First-principles data

Crystal  Symmetry  System  Functional  Work function [eV]
LiRuSiTa(1 1 0) surface  F-43m  film thickness 6.4 Å  vdW-DF-cx  3.4